First-principles data

PBEsol+D3(BJ) gives β-silicon nitride (-3% uniaxial deformation along [1-100], cell otherwise fixed) a conduction-band effective mass of 0.49 m0. As measured, Si3N4 (amorphous) has an electron mass of 0.5 m_e (film, approximate value).
DFT-PBEsol gives ordered ZrGe$_{0.5}$Si$_{0.5}$O$_4$ (No. 82) (uniaxial strain ∥ [001]: -3.6%) a conduction-band effective mass of 1.75 m0.
DFT-PBE gives CdZn5O6 (P3m1) (-0.5% biaxial strain in the (0001) plane) (remark: doubtful: the gap is so narrow that the bands may be inverted) a conduction-band effective mass of 0.08 m0.
DFT-PBE gives calcite-type scandium borate (No. 167) ((11-20) in-plane biaxial strain of +2%, no out-of-plane cell relaxation) (remark: doubtful) a conduction-band effective mass of 1.65 m0.
WC predicts that ordered Mg$_{0.5}$Cd$_{0.5}$Ga$_2$O$_4$ (No. 216) has a conduction-band effective mass of 0.22 m0.
LAK gives BaCsBr$_3$ (No. 62) (lattice fixed to that of CsPbBr$_3$) a conduction-band effective mass of 0.79 m0.
DFT-r2SCAN gives Al$_2$YScN$_4$ (No. 123) a conduction-band effective mass of 0.35 m0.
DFT-PBE gives a two-dimensional (2D) nanosheet of ordered Hf$_{0.5}$Zr$_{0.5}$Se$_2$ (+2.4% in-plane uniaxial strain perpendicular to the shortest lattice vector, other dimensions fixed) (remark: doubtful) a conduction-band effective mass of 0.32 m0.
WC gives SnGeSe4 (I-4) (+1.5% biaxial strain in the (001) plane) (remark: doubtful: it relaxed to a cell whose proportions differ from the given one's by over 8%) a conduction-band effective mass of 0.19 m0.
DFT-r2SCAN gives CdP2 (I4122) (+4.5% shear strain between [110] and [001]) a conduction-band effective mass of 0.32 m0.
DFT-PBE gives Na$_2$CoSiO$_4$ (sodium cobalt silicate) (No. 12) (remark: doubtful: the gap is so narrow that the bands may be inverted) a conduction-band effective mass of 3.07 m0.
GLLB-SC gives layered LiCoO2 (R-3m) (-1.5% biaxial strain in the (11-20) plane, other dimensions held) a conduction-band effective mass of 1.76 m0.
DFT-PBE predicts that ordered PbS$_{0.5}$Se$_{0.5}$ (No. 25) has a conduction-band effective mass of 0.12 m0.
LAK gives Ga$_2$InBN$_4$ (No. 8) a conduction-band effective mass of 0.23 m0.
TASK gives Zr$_3$Se$_2$S$_4$ (No. 2) ((001) biaxial strain, ε = -0.5%) (remark: doubtful) a conduction-band effective mass of 0.62 m0.
SCAN gives SrMg2Sb2 (P-3m1) a conduction-band effective mass of 0.31 m0.
DFT-PBE gives B$_2$NP (No. 115) a conduction-band effective mass of 0.29 m0.
DFT-r2SCAN predicts that LaLiSb$_2$O$_7$ (No. 119) has a conduction-band effective mass of 0.31 m0.
DFT (LDA) predicts that WSnO$_5$ (No. 31) has a conduction-band effective mass of 0.58 m0.
rSCAN predicts that ordered Zr$_{0.25}$Hf$_{0.75}$O$_2$ (No. 21) has a conduction-band effective mass of 0.66 m0.
optB88-vdW predicts that AlGaInP$_3$ (No. 156) has a conduction-band effective mass of 0.11 m0.
GFN1-xTB (tight binding) predicts that GaB$_3$N$_3$P (No. 25) (under 4 GPa pressure) has a conduction-band effective mass of 0.59 m0.
DFT-PBEsol predicts that ScYSi$_2$O$_7$ (No. 5) has a conduction-band effective mass of 1.82 m0.
r2SCAN+D3(BJ) gives SbSBr (antimony sulfobromide) (No. 62) a conduction-band effective mass of 0.42 m0.
DFT (LDA) gives Se (selenium) (No. 152) ((0001) biaxial strain, ε = +0.75%) a conduction-band effective mass of 0.09 m0.
DFT-PBE gives ordered ScIn$_{0.5}$Al$_{0.5}$O$_3$ (No. 146) a conduction-band effective mass of 0.51 m0.
PW91 gives Al$_2$GaYN$_4$ (No. 156) a conduction-band effective mass of 0.23 m0.
DFT-PBE gives ordered AgTa$_{0.5}$Nb$_{0.5}$O$_3$ (No. 146) ((0001) biaxial strain, ε = +3%) a conduction-band effective mass of 0.73 m0.
r2SCAN+rVV10 predicts that ScGa2AlO6 (R3) has a conduction-band effective mass of 0.36 m0.
r2SCAN+D3(BJ)-ATM gives LuNaSSe (I41md) a conduction-band effective mass of 0.36 m0.
DFT-PBEsol gives ordered Sc$_{0.25}$Al$_{0.75}$N (No. 156) (under 8 GPa pressure) a conduction-band effective mass of 0.88 m0.
RPBE predicts that ZnS (zinc sulfide) (No. 156) has a conduction-band effective mass of 0.19 m0. In the lab, ZnS (phase not stated) shows an electron mass of 0.28 m_e (at Γ).